Calculated properties

rev-vdW-DF2//r2SCAN+rVV10 predicts that SiH3(NiPr2)/bixbyite-Y2O3(111) (clean surface) (adsorbed without dissociation, 0.52/nm²) (remark: not checked against measurements) has an E_ads (negative for stable adsorption) of -1.40 eV.
ωB97M-V//r2SCAN+rVV10 gives the CH4 adsorption complex on OH-covered amorphous InGaZnO4, with 6.9 OH groups/nm² (adsorbed without dissociation, 0.86/nm²) (remark: not checked against measurements; one small patch, and a learned potential made the glass; the surface is metastable, as it has a lower form) an E_ads (negative for stable adsorption) of -0.28 eV.
HSE06-D3//r2SCAN+rVV10 gives adsorbed SiH2I2 on a fluorinated α-Al2O3 (0001) surface carrying 15.3 bridging F atoms per nm² (adsorbed without dissociation, 0.73/nm²) (remark: not checked against measurements) an E_ads (negative for stable adsorption) of -0.54 eV.
RPA@PBEsol//r2SCAN+rVV10 gives H2S on hydroxylated wz-ZnO(0001) with 5.6 nm⁻² bridging OH (adsorbed without dissociation, 0.92/nm²) (remark: not checked against measurements; the slab has an unscreened polarization field; at best metastable, as a reacted form is lower in r2SCAN+rVV10; a bond of the surface opens) an E_ads (negative for stable adsorption) of -0.21 eV.
HSE06-D3//r2SCAN+rVV10 gives AsH3 adsorbed on amorphous HfO2 with 6.7 OH per nm² (coverage 0.84 per nm², intact) (remark: not checked against measurements; one small patch, and a learned potential made the glass) an E_ads (negative for stable adsorption) of -0.68 eV.
r2SCAN+rVV10 gives SiH2(NEt2)2 adsorbed on bare NiSi(010), in the setting Pnma, whose b is the shortest axis (adsorbed without dissociation, 0.44/nm²) (remark: not checked against measurements; the thin slab distorts; the surface is metastable, as it has a lower form) an E_ads (negative for stable adsorption) of -2.60 eV.
r2SCAN+rVV10 gives MoO2Cl2 adsorbed on Si(110)-(1×1)-H with monolayer H termination of the top Si atoms (adsorbed without dissociation, 0.80/nm²) (remark: not checked against measurements; at best metastable, as a reacted form is lower in r2SCAN+rVV10) an E_ads (negative for stable adsorption) of -0.35 eV.
rev-vdW-DF2 gives Al(C2H5)2(acac) adsorbed on Al-terminated θ-CuAl2(001) (acac: acetylacetonate) (remark: this method missed its lab check) an adsorption energy (negative values indicate binding) of -2.01 eV and a formation energy ΔEf with respect to solid aluminum and gaseous CH4, H2O and H2 of 4.22 eV.
rev-vdW-DF2 gives CH2CO adsorbed on Si-terminated MnP-type RhSi(011) (axes b < a < c) (remark: this method missed its lab check) an adsorption energy (negative values indicate binding) of -1.69 eV and a reaction energy to form it from the gases CH4, H2O and H2 of 2.17 eV.
RPBE//rev-vdW-DF2 predicts that HCHO on Co(0001) (remark: the same calculation in rev-vdW-DF2 missed its lab check) has an adsorption energy (negative values indicate binding) of -0.25 eV and a reaction energy to form it from the gases CH4, H2O and H2 of 2.12 eV.
ωB97M-V//r2SCAN+rVV10 predicts that Sn(NMe2)4 adsorbed on fluorinated monoclinic ZrO2(-111), with 18.0 F per nm² (adsorbed without dissociation, 0.75/nm²) (remark: not checked against measurements; the surface is metastable, as it has a lower form; a bond of the surface opens) has an E_ads (negative for stable adsorption) of -2.23 eV.
optB88-vdW//rev-vdW-DF2 predicts that N2H4 adsorbed on Mo(110) in the presence of 1.7 preadsorbed ethylbenzene molecules per nm² (1.75 nm² cell, PhEt: ethylbenzene) (remark: the same calculation in rev-vdW-DF2 missed its lab check on clean surfaces; the search may have missed a lower arrangement of the layer) has an adsorption energy (negative values indicate binding) of -1.29 eV.
rev-vdW-DF2 gives adsorbed AlH2Br on Al-terminated Al3Ta(110) (remark: this method missed its lab check) an adsorption energy (negative values indicate binding) of -2.18 eV and a formation energy relative to Al(s), HBr(g) and H2(g) of -2.35 eV.
HSE06-D3//r2SCAN+rVV10 gives AsH3 adsorbed on 4H-SiC(0001), with one OH on each top Si atom (coverage 1.02 per nm², intact) (remark: not checked against measurements; an idealized termination) an E_ads (negative for stable adsorption) of -0.26 eV.
r2SCAN+rVV10 in VASP predicts that Si2H6 adsorbate on hexagonal La2O3(0001) bearing 10.0 OH per nm² from hydroxylation (adsorbed without dissociation, 0.83/nm²) (remark: not checked against measurements; one of several forms of this termination; the surface is metastable, as it has a lower form) has an E_ads (negative for stable adsorption) of -0.56 eV.
HSE06-D3//r2SCAN+rVV10 predicts that TiCl4 adsorbed on a free monolayer of MoS2 (coverage 0.72 per nm², intact) (remark: not checked against measurements) has an E_ads (negative for stable adsorption) of -0.71 eV.
ωB97M-V//r2SCAN+rVV10 predicts that NH3 on OH/H-terminated Ge(100)-(2×1), one of each per dimer, with the OH groups all on one side of the dimer row (adsorbed without dissociation, 0.78/nm²) (remark: not checked against measurements) has an E_ads (negative for stable adsorption) of -0.60 eV.
RPBE-D3//r2SCAN+rVV10 predicts that CF2 on fluorinated β-phase Ga2O3(010) with terminal and bridging F densities of 2.9 and 8.7 nm⁻² (adsorbed without dissociation, 0.73/nm²) (remark: not checked against measurements; the surface is metastable, as it has a lower form; a bond of the surface opens) has an E_ads (negative for stable adsorption) of -1.41 eV.
r2SCAN+rVV10 gives CH2 adsorbed on the hydroxylated anatase TiO2 (001) surface (4.7 terminal OH nm⁻²) (adsorbed without dissociation, 0.78/nm²) (remark: not checked against measurements; the real surface's reconstruction is left out; at best metastable, as a reacted form is lower in r2SCAN+rVV10) an E_ads (negative for stable adsorption) of -2.36 eV.
rev-vdW-DF2//r2SCAN+rVV10 predicts that OH adsorbed on amorphous SiO2 with 2.1 OSiMe3 and 2.1 OH per nm² (adsorbed without dissociation, 0.69/nm²) (remark: not checked against measurements; distant slab atoms move, so it may depend on the cell's size; one small patch, and a learned potential made the glass; the surface is metastable, as it has a lower form) has an E_ads (negative for stable adsorption) of -0.81 eV.
r2SCAN+rVV10//rev-vdW-DF2 predicts that O2 adsorbed on Ru(0001) precovered with 1.9 (Cp) per nm² (1.59 nm² cell) (remark: the same calculation in rev-vdW-DF2 missed its lab check on clean surfaces; an adsorbed state may be short-lived) has an adsorption energy (negative values indicate binding) of -2.36 eV.
rev-vdW-DF2//r2SCAN+rVV10 gives atomic F adsorbed on GaAs(100)-(2×2), ending in As-S pairs (0.78 adsorbates per nm²) (remark: not checked against measurements; a bond of the surface opens) an E_ads (negative for stable adsorption) of -3.35 eV and an energy of adsorption from half an isolated F2 molecule of -2.17 eV.
r2SCAN+rVV10//rev-vdW-DF2 predicts that AlF3 adsorbed on the Al/Ni-terminated NiAl(110) surface (remark: the same calculation in rev-vdW-DF2 missed its lab check) has an adsorption energy (negative values indicate binding) of -2.20 eV and a formation energy relative to Al(s), HF(g) and H2(g) of -5.99 eV.
optB88-vdW//rev-vdW-DF2 predicts that Al(CH3CH(CH2)CH3)2F/Al3Ti(110) (Al-terminated) (remark: the same calculation in rev-vdW-DF2 missed its lab check; some starts fell apart, so it may be short-lived) has an adsorption energy (negative values indicate binding) of -1.64 eV and a formation energy ΔEf with respect to solid aluminum and gaseous CH4, HF and H2 of 1.90 eV.